compound; symmetry; method; incompressibility [GPa]
SrTaS₃; #62; DFT (PBEsol); 68
Cu₂Ta₃NbO₁₁; #9; r2SCAN+U; 182
Ge4SiO4Te2Se4; I-4; r2SCAN meta-GGA; 13
HfBi₆Te₂; #164; r2SCAN+D4; 25
ordered Ga₀.₅Al₀.₅BO₃; #148; r2SCAN meta-GGA; 221
Li₆BeO₄; #15; r2SCAN meta-GGA; 92
MgCdZn2Sb4; P21; r2SCAN meta-GGA; 49
Cu3Zn5Al3; R3m; r2SCAN meta-GGA; 110